Computed values

When Pd$_{2}$Cu$_{3}$Zn$_{4}$ (C2/m) is calculated with DFT (r2SCAN), the volume is 13 A^3/atom. We ran DFT (r2SCAN) on HfNi$_{4}$Zn$_{8}$ (I4/mmm) and found that its imaginary part of the interband dielectric function at 0.5 eV is 118, its imaginary part of the interband dielectric function at 0.75 eV is 65, its imaginary part of the interband dielectric function at 1 eV is 36, its imaginary part of the interband dielectric function at 1.25 eV is 22, its imaginary part of the interband dielectric function at 1.5 eV is 16 and its imaginary part of the interband dielectric function at 2 eV is 18.